ωB97X-D3(BJ) gives the entrance-channel complex for gas-phase formation of Nb(SiCl$_2$CH$_3$)(CH$_3$)$_2$Cl$_2$ from Nb(CH$_3$)$_3$Cl$_2$ and SiCl$_2$ by insertion (multiplicity = 1) an entropy with respect to the infinitely separated reactants (298 K, 1 bar) of -173.6 J/(mol K), a bond length d_Nb–Cl of the additional bond between the two reacting species of 2.81 Å, a Mayer bond order (MBO) of the additional Nb–Cl bond linking the reactants of 0.41, a bond length d_Cl–Si of the additional bond between the two reacting species of 2.37 Å, a Mayer bond order (MBO) of the additional Cl–Si bond linking the reactants of 0.59 and a total Hirshfeld charge of the reactant 1 fragment of 0.10 e.

r²SCAN gives an O atom (bonded to 1 In and 2 Ga; 3.25 Å from the defect) at an O vacancy with one H 3.9 Å away (charge -1; as H on metal; the missing O was bonded to 2 In and 1 Ga; the metals nearest to the vacant site are In at 1.6 Å, In at 2.0 Å, In at 2.9 Å, In at 3.5 Å and Ga at 3.5 Å) in low-density a-InGaZnO$_4$ (ρ = 5.24 g/cm³) (remark: not checked against measurements; a learned potential made the glass; metals trap two of the electrons, and in HSE06 such forms are almost never as stable as charge +1; without the cell's charged background, about 0.2 eV higher per unit of positive charge; with the core hole its sign may differ) an O 1s XPS binding energy shift (initial-state approximation) referenced to the mean of all O sites in the defect-free film of 0.26 eV and an initial-state O 1s core-level binding energy shift relative to the same atom in the defect-free structure of -0.06 eV.

HSE06 on r2SCAN+rVV10 geometries gives thulium-doped HfO$_2$, monoclinic P21/c polymorph, 12.5% cation-site substitution, 3.12% of O sites vacant as compensation (relaxed lattice parameters and positions (zero stress), one Hf$_{28}$Tm$_4$O$_{62}$ SQS, no configurational averaging) (remark: not checked against measurements; 4f levels left out) a computed band-gap energy (counting any defect levels) of 5.25 eV.

r2SCAN on r2SCAN+rVV10 geometries predicts that reacted hexafluoroacetylacetone (enol) (split into C5HF6O2 (on Hf) and H (on O)) on fluorinated (001)-oriented m-HfO$_2$ slab with 7.6 bridge-bonded F atoms per nm² (at a coverage of 0.95/nm²) (remark: one of several forms of this termination; the surface is metastable, as it has a lower form; other products may be lower) has a vacuum level with the adsorbate relative to that of the adsorbate-free surface of -0.48 eV.